Q: What does PBEsol on r²SCAN geometries give for C on O's site (in the electrode's outer plane that the polarization points towards; nearest its centre are C at 0.0 Å, W at 1.9 Å and W at 1.9 Å) in a stack of orthorhombic Hf0.5Zr0.5O2 capacitor with W(001) electrodes and 6.0 excess oxygen atoms per nm² (remark: atoms' shifts narrowly missed their lab check; one small model of the interface; the stack has a lower, rebuilt form; atoms move off their sites)?
A: The defect-induced initial-state W 4f core-level shift for one atom 3.7 Å from the defect center is -0.09 eV and the defect-induced initial-state O 1s core-level shift for one atom 3.8 Å from the defect center is 0.14 eV.

Q: What does PBEsol on r²SCAN geometries give for an O vacancy (1.8 Å into the monoclinic HfO2(010) from the electrode's outer plane; nearest its centre are W at 2.0 Å, Hf at 2.0 Å and Hf at 2.2 Å) in a stack of (010)-oriented monoclinic HfO2 between (110)-oriented tungsten electrodes with an additional 5.6 oxygen atoms per square nanometre (remark: atoms' shifts narrowly missed their lab check; one small model of the interface)?
A: The defect-induced initial-state W 4f core-level shift for one atom 2.0 Å from the defect center is -0.21 eV, the defect-induced initial-state Hf 4f core-level shift for one atom 2.0 Å from the defect center is -0.33 eV, the defect-induced initial-state Hf 4f core-level shift for one atom 2.2 Å from the defect center is -0.02 eV, the defect-induced initial-state O 1s core-level shift for one atom 2.2 Å from the defect center is -0.82 eV, the defect-induced initial-state W 4f core-level shift for one atom 2.3 Å from the defect center is -0.22 eV and the defect-induced initial-state O 1s core-level shift for one atom 2.5 Å from the defect center is -0.08 eV.